DFT results

Compound  Space group  Case  Method  Remark  Formation enthalpy [eV]
In3AlN3As  #6  neutral In-on-Al antisite, 32-atom cell, from the pure elements  r2SCAN+rVV10  -  1.87
TiCu5In2  #123  neutral Cu-on-In antisite (14-fold site), 32-atom cell, from the pure elements  PBEsol  -  0.39
ordered Zr1.5Ti0.5MoN3  #2  neutral N monovacancy (next to 2 Mo, 1 Ti and 3 Zr), 36-atom cell, from the pure elements  r2SCAN  -  3.17
Nb14WPt  #65  neutral Nb monovacancy (site 3 of 6), 32-atom cell, from the pure elements  PBEsol  -  3.43
Heusler ScNi2Ga  -  neutral Sc monovacancy, 32-atom cell, from the pure elements  optPBE-vdW  -  2.82
Hg3Zn3Se4Te2  #8  neutral Zn interstitial, 36-atom cell, from the pure elements  LDA  doubtful: it includes the strain energy of another functional's geometry  0.44
PdAl3  #62  neutral Pd monovacancy, 32-atom cell, Pd-rich  PBEsol  -  2.66
Ti6InBi  Pm-3  neutral He interstitial, 32-atom cell, from the pure elements  PBEsol  -  2.57
ordered In0.5Al0.5As0.25Sb0.75  #6  neutral Sb monovacancy (site 2 of 3), 32-atom cell, from the pure elements  HSE06  doubtful: it includes the strain energy of another functional's geometry  2.57
Mg3HfNi4  #123  neutral interstitial H atom, 32-atom cell, from the pure elements  SOGGA  doubtful: it includes the strain energy of another functional's geometry  -0.44
Ca4MgSe5  #166  neutral Mg-on-Ca antisite (site 2 of 2), 30-atom cell, from the pure elements  r2SCAN  -  1.91
In5Al2As7  #119  neutral As monovacancy (site 3 of 4), 28-atom cell, from the pure elements  optB86b-vdW  doubtful: it includes the strain energy of another functional's geometry  2.54
Tl2BiAsTe4  #10  neutral interstitial O atom, 32-atom cell, from the pure elements  HSE06  doubtful: it includes the strain energy of another functional's geometry  0.58
Co2NiCuAl4  #123  neutral Ni-on-Cu antisite, 32-atom cell, from the pure elements  N12  doubtful: it includes the strain energy of another functional's geometry  -1.04
Ta2W3C5  #187  neutral W monovacancy (site 2 of 2), 40-atom cell, from the pure elements  r2SCAN  -  6.05
Ba2F2BrI  #99  neutral Br monovacancy, 24-atom cell, from the pure elements  SevenNet-l3i5 (machine-learned potential)  -  2.39
ordered Si2.5Sn1.5C  #8  neutral Si monovacancy (next to 3 C), 30-atom cell, from the pure elements  r2SCAN  -  3.64
Sr2Ir5Ge4  Fmmm  neutral Ir vacancy (site 1 of 3), 33-atom cell, from the pure elements  PBEsol  -  1.40
YbAl2Ge2  #164  neutral Al interstitial, 30-atom cell, from the pure elements  r2SCAN  -  1.98
Rb2Sn2O3  #166  neutral Sn monovacancy, 28-atom cell, from the pure elements  r2SCAN  -  4.63
Au7Ag2  #162  neutral Au monovacancy (next to 2 Ag and 10 Au), 27-atom cell, Au-rich  N12  doubtful: it includes the strain energy of another functional's geometry  0.95
ScCoPdZn  #216  neutral interstitial O atom, 32-atom cell, from the pure elements  SOGGA11  doubtful: it includes the strain energy of another functional's geometry  -1.04
Mg6RhPt  #12  neutral Mg-on-Rh antisite, 32-atom cell, from the pure elements  HSE06  doubtful: it includes the strain energy of another functional's geometry  1.67
CuSnSb  #156  neutral Sn interstitial, 27-atom cell, from the pure elements  HSE06  doubtful: it includes the strain energy of another functional's geometry  -0.17
TiSnSSe3  #156  neutral Sn monovacancy (next to 3 S and 3 Se), 36-atom cell, from the pure elements  MACE-MPA-0+D3(BJ) (machine-learned potential)  -  2.25
AgIn6Au5Sn3  #1  neutral Au-on-In antisite (site 5 of 6), 30-atom cell, from the pure elements  HSE06  doubtful: it includes the strain energy of another functional's geometry  0.62
TlCdSbBr6  #149  neutral Br monovacancy, 27-atom cell, from the pure elements  PET-OMat-S (machine-learned potential)  -  2.17
ordered Sc0.4Ga0.2Al0.4N  #44  neutral Al-on-Sc antisite (site 1 of 2), 50-atom cell, from the pure elements  LDA  doubtful: it includes the strain energy of another functional's geometry  0.49
LaRhPdGa2  #129  neutral Pd-on-Rh antisite, 30-atom cell, from the pure elements  PET-OMat-S (machine-learned potential)  -  0.09
NbFePd14  #123  neutral Pd monovacancy (site 3 of 5), 32-atom cell, from the pure elements  SevenNet-0 (machine-learned potential)  -  1.01
Ti5NbCN5  #156  neutral N-on-C antisite, 48-atom cell, from the pure elements  r2SCAN  doubtful: the cells may differ in a second way, such as a distortion that only some of them made, so their differences needn't come from the stated change  -1.81
Ti2PtNiSi2  #160  neutral Si monovacancy (4-fold site), 24-atom cell, from the pure elements  r2SCAN  -  3.99